formula	space group	system	theory	remark	result
Ca4MgCdP2As2	Cm	-	DFT-r2SCAN	-	electron band mass 0.39 m₀
tetragonal La2Ir4CuGa3	No. 115	v_Ga^{×} defect (4-fold site), 30-atom host supercell	DFT-r2SCAN	-	density of states within about 0.4 eV of the Fermi energy 0.478 states/eV per atom
rhombohedral Nb4MoS10	No. 160	-	r²SCAN+D3(BJ)	-	a-axis lattice constant 3.302 Å; lattice constant c 90.69 Å
rhombohedral Sc2Ru3Ni	No. 166	-	DFT-HSE06	-	density of states within about 0.4 eV of the Fermi energy 0.442 states/eV per atom
trigonal HgZn2S3(11-20) slab	No. 156	3.9 Å thick	HISS	-	calculated energy band gap 3.5 eV
monoclinic LaTiP2O8	No. 5	N_O defect (site 4 of 4), substituted fraction x = 1/32	DFT-PBEsol	-	total spin magnetic moment of the cell 3 μB; maximum spin magnetic moment on a single atom 0.657 μB
BaNiSi	Cmce	(001) surface, 15.0 Å film	DFT-r2SCAN	-	vacuum work function 3.8 eV
monoclinic Sr5Ca2	No. 12	O_i^{×} defect, 28-atom supercell, Ca-rich conditions	DFT-r2SCAN	-	formation enthalpy -5.6 eV
fergusonite gadolinium niobate	-	Ru_Nb defect, substituted fraction x = 1/4	SCAN+rVV10	doubtful: a missing or small moment may come from starting with too little spin, or none	total spin magnetic moment of the cell 29 μB
rhombohedral aluminum chloride	No. 148	atomically thin sheet, 1 monolayer	HLE17	-	ionization energy 9.8 eV
La6Ir2PtNi	R3	Cu substituting for Pt, 1 in 4	DFT-r2SCAN	-	substitution energy E_sub 2.4 eV
Sc4BiAsSe2	P2/m	S substituting for Se (site 2 of 2), 1 in 8	DFT-r2SCAN	-	substitution energy E_sub -0.6 eV
tetragonal Rb4AlIn5	No. 107	-	MACE-MPA-0 (machine-learned potential)	-	Debye temperature from elastic constants 125.3 K
Ti2HfMoC4	C2/m	-	OFR2	doubtful: it includes the strain energy of another functional's geometry	formation energy from the elements -0.8 eV atom⁻¹
RuTlOCl4	-	S_Cl defect in a sheet, substituted fraction x = 1/16	DFT-r2SCAN	doubtful	vacuum work function 6.8 eV
1T-hafnium disulfide	No. 164	atomically thin sheet, 1 monolayer	r²SCAN+D3(BJ)	-	ionization energy 6.7 eV
orthorhombic Zr3TiFe2As3	No. 38	-	DFT-r2SCAN	-	magnetization M 0.5 μB per atom
tetragonal CaCu2Sb2O4Se2	No. 139	Cu_Sb^{×} defect, 44-atom host supercell	HSE06+D3(BJ)	-	density of states within about 0.4 eV of the Fermi energy 0.250 states/eV per atom
Mn5Si3-type Y5Si3	-	Re_Si defect, substituted fraction x = 1/12	DFT-PBEsol	-	density of states within about 0.4 eV of the Fermi energy 0.689 states/eV per atom
Co2N	Pbcn	-	DFT-r2SCAN	-	density of states within about 0.4 eV of the Fermi energy 0.919 states/eV per atom
monoclinic ZnCdGe2P2As2	No. 5	-	PET-OMAD-S (machine-learned potential)	-	formation energy from the elements -0.1 eV atom⁻¹
rhombohedral Ca3Au4	No. 148	-	DFT-r2SCAN	-	density of states within about 0.4 eV of the Fermi energy 0.410 states/eV per atom
TiNiCuAl	-	(110)-cut slab, ~8 Å thick, outermost Al replaced by Pt	DFT-HSE06	-	density of states within about 0.2 eV of the Fermi energy 0.456 states/eV per atom
tetragonal Hf3Mn2Ir	No. 123	-	DFT-PBEsol	-	density of states within about 0.2 eV of the Fermi energy 0.728 states/eV per atom; near-E_F spin polarization -39.70 %; maximum spin magnetic moment on a single atom 0.380 μB
orthorhombic Ag2CrGaF8(010) slab	No. 65	11.4 Å thick	DFT-HSE06	-	magnetization M 0.2 μB per atom
ZrTi2V2N5	I4/mmm	(001) surface, 10.6 Å film	DFT-r2SCAN	-	vacuum work function 3.0 eV
SrAlSiH	-	(11-20)-cut slab, ~8 Å thick, outermost H replaced by F	HISS	-	E_vac − E_CBM 3.0 eV
cubic MgAg2Cu(110) slab	No. 225	4.4 Å thick	rev-vdW-DF2	doubtful: the k-mesh, or the interpolation on it, may be too coarse	vacuum work function 4.4 eV
monoclinic Sc2TiZnN	No. 10	Al_Zn defect, substituted fraction x = 1/6	DFT-PBEsol	-	density of states within about 0.4 eV of the Fermi energy 0.575 states/eV per atom
trigonal Mg2Zn2S3Te	No. 156	v_Mg^{×} defect (next to 1 S and 3 Te), 32-atom host supercell	DFT-HSE06	-	calculated occupied-unoccupied gap 0.000 eV
hexagonal BaNi3Zn2	No. 191	Ni_Zn^{×} defect, 36-atom host supercell	HISS	-	density of states within about 0.4 eV of the Fermi energy 0.289 states/eV per atom
anti-CdI2-type tantalum hemicarbide	-	-	DFT-HSE06	-	single-crystal elastic constant C33 546.0 GPa; single-crystal elastic constant C44 135.3 GPa; Hill-averaged Poisson ratio 0.272; longitudinal sound speed in the polycrystalline material 5.634 km s⁻¹; transverse sound velocity v_t of the polycrystalline aggregate 3.152 km s⁻¹; Debye temperature from elastic constants 436.1 K